We ran BEEF-vdW on rescaled rev-vdW-DF2 geometries on S adsorbed on Al/Sc-terminated Al3Sc(111) (1.1 S atoms/nm², most stable site) (remark: the same calculation in rev-vdW-DF2 missed its lab check on pure metals) and found that its adsorption energy of S relative to H2S(g) − H2(g) (negative = exothermic) is -2.13 eV.

When AlMe2Cl adsorbed on hydroxylated hexagonal La2O3(0001), with 10.0 OH per nm² (coverage 0.83 per nm², intact) is calculated with rev-vdW-DF2//r2SCAN+rVV10 (remark: not checked against measurements; one of several forms of this termination; the surface is metastable, as it has a lower form), the adsorption energy referenced to half a gas-phase [AlMe2Cl]2 molecule is -1.87 eV.

When one Ar atom on free-standing graphene with a 21.8° tilt boundary of pentagons and heptagons is calculated with rev-vdW-DF2 on r2SCAN+rVV10 geometries (remark: r2SCAN+rVV10 missed its lab check on the few such cases measured), the physisorption energy E_phys (negative if exothermic) is -0.097 eV.

When atomic Cl on the Si-terminated tetragonal WSi2(112) surface (1.2 Cl atoms/nm², most stable site) is calculated with RPBE on rescaled rev-vdW-DF2 geometries (remark: the same calculation in rev-vdW-DF2 missed its lab check on pure metals), the adsorption energy (Cl taken from gaseous HCl minus ½ H2, negative if exothermic) is -1.31 eV.

When a single H2O molecule on freestanding graphene with a pore formed by removing one six-carbon ring and substituting N for the 6 edge atoms is calculated with RPBE-D3(0) on r2SCAN+rVV10 geometries (remark: r2SCAN+rVV10 missed its lab check on the few such cases measured), the physisorption energy E_phys (negative if exothermic) is -0.530 eV.

We ran HSE06-D3//r2SCAN+rVV10 on AlMe2Cl adsorbed on InP(100)-(2×2), ending in P dimers with one H each (coverage 0.72 per nm², intact) (remark: not checked against measurements; at best metastable, as a reacted form is lower in r2SCAN+rVV10) and found that its adsorption energy referenced to half a gas-phase [AlMe2Cl]2 molecule is -0.90 eV.

We ran rev-vdW-DF2 on S adsorbed on Al/Ir-terminated IrAl(110) (2.0 S atoms/nm², most stable site) (remark: this method missed its lab check on pure metals) and found that its adsorption energy of S relative to H2S(g) − H2(g) (negative = exothermic) is -1.57 eV.

When the reaction AlCH3(g) → AlCH3* (adsorption of a growth species) on 2×2 Al adatom structure of clean AlN(0001) (1.00 nm² cell) is calculated with r2SCAN+rVV10 (remark: not checked against measurements), the energy change on adsorption ΔE is -3.08 eV.

We ran HSE06-D3(BJ) on r2SCAN+rVV10 geometries on a single CO2 molecule interacting with a perfect freestanding hexagonal SiO2 bilayer (remark: r2SCAN+rVV10 missed its lab check on the few such cases measured) and found that its physisorption energy E_phys (negative if exothermic) is -0.171 eV and its relative energy ΔE at the minimum within the pore (free-gas reference) is 0.237 eV.

We ran RPBE-D3//r2SCAN+rVV10 on AlMe2Cl adsorbed on Si(100)-(2×1), with one Cl on each dimer atom (coverage 0.85 per nm², intact) (remark: not checked against measurements; at best metastable, as a reacted form is lower in r2SCAN+rVV10) and found that its adsorption energy referenced to half a gas-phase [AlMe2Cl]2 molecule is 0.27 eV.

When AlMe3 adsorbed on zinc-blende ZnS(110), with one H2S for each top Zn, a third of them split into SH and H (coverage 0.82 per nm², intact) is calculated with HSE06-D3//r2SCAN+rVV10 (remark: not checked against measurements), the adsorption energy referenced to half a gas-phase Al2Me6 dimer is -0.53 eV.

When one O2 molecule on free-standing monolayer 1H-WS2 with two S vacancies, one in each face and as close as they can be is calculated with rev-vdW-DF2 on r2SCAN+rVV10 geometries (remark: r2SCAN+rVV10 missed its lab check on the few such cases measured; the molecule can also react with the sheet), the physisorption energy E_phys (negative if exothermic) is -0.159 eV.

When adsorption system of AlCl3 on hydroxylated HfO2(-111) (monoclinic phase), 2.3 terminal and 2.3 bridging OH nm^-2 (coverage 0.76 per nm², intact) is calculated with RPBE-D3//r2SCAN+rVV10 (remark: not checked against measurements), the E_ads (vs. ½ Al2Cl6) is -2.09 eV.

When AlMe2Cl adsorbed on Ru(0001), with a full layer of H in fcc hollows (coverage 0.99 per nm², intact) is calculated with r2SCAN+rVV10 in VASP (remark: not checked against measurements), the adsorption energy referenced to half a gas-phase [AlMe2Cl]2 molecule is 0.11 eV.

We ran RPBE-D3//r2SCAN+rVV10 on AlMe2Cl adsorbed on a free monolayer of h-BN (coverage 0.74 per nm², intact) (remark: not checked against measurements) and found that its adsorption energy referenced to half a gas-phase [AlMe2Cl]2 molecule is 0.09 eV.

When AlCl3 on free-standing monolayer MoS2 with 1/16 of the top-layer S atoms removed (coverage 0.72 per nm², intact) is calculated with r2SCAN+rVV10 (remark: not checked against measurements), the E_ads (vs. ½ Al2Cl6) is -0.15 eV.